* Ta5N6 (P63/mcm), interstitial Mn: RPBE on r2SCAN geometries (remark: not checked against measurements; a structure wasn't relaxed in its final electronic state; the lone guest isn't fully relaxed) solution energy of Mn relative to bulk Mn 2.17 eV
* IrSi (Pnma), Cd in an interstitial position (Cd$_{i}$): DFT-r2SCAN (remark: not checked against measurements; it pushes an atom of Ir off its site) solution energy of Cd relative to bulk Cd 3.51 eV
* MoSi2 (I4/mmm), interstitial P, most stable site, P taken from P2 gas: r2SCAN+rVV10 on rescaled r2SCAN geometries (remark: not checked against measurements) energy of solution ΔE$_{sol}$ (ZPE not included) 4.59 eV, solution energy including r2SCAN zero-point energy 4.64 eV
* TiC (Fm-3m), Cd on C's site, rich limits set by the pure elements or spontaneous vacancies, ignoring other compounds: DFT-r2SCAN (remark: not checked against measurements) solution energy of Cd under Ti-rich conditions, relative to bulk Cd 4.92 eV, solution energy of Cd under C-rich conditions, relative to bulk Cd 5.73 eV
* amorphous Ni$_{60}$Nb$_{40}$ with one added Re atom, starting positions at the largest voids, after relaxation, mean over sites: RPBE on r2SCAN geometries (remark: not checked against measurements; a learned potential made the glass) solution energy referenced to bulk Re 0.53 eV, E$_{sol}$ at the TS of the minimum-barrier hop (vs. bulk Re) 2.07 eV
* NiSi$_2$ (Fm-3m), O trapped at a vacancy of Si, O coordinated by 1 Si and 2 Ni, vacancy formation energy included, O from H$_2$O releasing H$_2$, removed Si referenced to elemental Si: PBEsol on rescaled r2SCAN geometries (remark: not checked against measurements) energy of solution ΔE$_{sol}$ (ZPE not included) 2.06 eV, solution energy including r2SCAN zero-point energy 1.83 eV
* WC (P-6m2), P trapped at a vacancy of C, 6 W and 8 C around the P atom, energy to form the vacancy counted, P2 gas as the P source, removed C placed in a pure C reservoir: r2SCAN+rVV10 on rescaled r2SCAN geometries (remark: not checked against measurements) energy of solution ΔE$_{sol}$ (ZPE not included) -0.01 eV, solution energy including r2SCAN zero-point energy 0.06 eV
* As$_2$Se$_3$ (amorphous), one CH4 molecule, min.-energy site, 1 cell, d(center–nearest atom) = 2.63 Å in pristine glass, min. contact d(H···Se) = 2.70 Å: r2SCAN on r2SCAN+rVV10 geometries (remark: not checked against measurements; a learned potential made the glass) E$_{sol}$ (vs. free gas, < 0 if bound) 0.28 eV